Simulation summary

With WC, we obtain for a (001)-oriented Ba₄PbAt₄ surface (C2/m, no. 12) (10.6 Å thick film) an electron affinity of 2.81 eV. Calculations on a Pb_Ga center (site 2 of 3) in MnGa (R3̄m, no. 166) (site fraction 1/13) with DFT-r2SCAN yield an energy of substitution of 1.34 eV.